First-principles data

crystal & symmetry & system & functional & remark & result \\
\hline
trigonal CCrN3W3 & P3m1 & - & vdW-DF-cx & - & DOS within ~0.4 eV of E_F 0.528 states/eV per atom \\
WRhPt3Ni & Cmcm & - & r²SCAN & - & DOS within ~0.4 eV of E_F 1.014 states/eV per atom \\
orthorhombic PtSi & - & Mg at the Pt position, site fraction 1/16 & r2SCAN-L & - & DOS within ~0.4 eV of E_F 0.266 states/eV per atom \\
tetragonal BaO6Ru2Sr & I-42m & - & PBEsol+DMFT & - & max. long-lived d moment (PM state) 1.132 Bohr magnetons; largest instantaneous d-shell magnetic moment 1.818 Bohr magnetons \\
monoclinic AgInSn3 & C2/m & (001)-oriented surface, thickness t = 5.8 Å & HISS & - & computed band gap 0.00 eV \\
monoclinic ordered CdSe0.25Te0.75 & Pc & - & GGA-PBEsol & - & lattice parameter a 7.815 Å; cell length b 9.040 Å; lattice constant c 7.815 Å \\
monoclinic AgCu2Ni3O6 & C2/m & - & GGA-PBEsol & doubtful: it relaxed to a cell whose proportions differ from the given one's by over 8% & ΔE_f -0.72 eV per atom \\
tetragonal ClNiO3Sr2 & P4/nmm & - & r2SCAN+rVV10 & - & DOS within ~0.4 eV of E_F 0.261 states/eV per atom; DOS spin polarization near E_F 53.36 %; largest on-site spin moment 0.934 Bohr magnetons \\